We ran PBEsol on GaSmSe2 in #6 and found that its average Sm-site bond length (9 nearest neighbors) is 3.038 Å.